Computed values

crystal	space group	system	functional	result
tetragonal Y2MgCu2 intermetallic	P4/mbm	(201) facet, top layer Cu, then Y	r2SCAN meta-GGA	surface energy per unit area 1.12 J m⁻²
tetragonal CuZn2AlS4 (copper zinc aluminum sulfide)	I-42m	Mg-for-Cu substitution (MgCu)	HSE06 hybrid DFT	(+1/0) donor level above the valence band 3.04 eV; (+1/0) donor level below the conduction band 0.04 eV; (0/-1) acceptor level above the valence band 3.07 eV; (0/-1) acceptor level below the conduction band 0.01 eV